Within rev-vdW-DF2 with HSE06 band edges, interstitial C in monoclinic HfO2 (P21/c) (with the pure elements as reservoirs) (remark: a lower state may be missing; not checked against measurements) is found to have a formation energy with Fermi level in mid gap of 4.62 eV and a most stable charge with Fermi level in mid gap of 2 e.

Within rev-vdW-DF2 with HSE06 band edges, substitutional P on the Al site in ScAl₇N₈ (Cm) (ordered alloy, Wyckoff position 2a, coordinated by 4 N at an average distance of 1.91 Å, chemical potentials referenced to the elemental phases) (remark: not checked against measurements) is found to have a formation energy with Fermi level in mid gap of 3.07 eV and a most stable charge with Fermi level in mid gap of 2 e.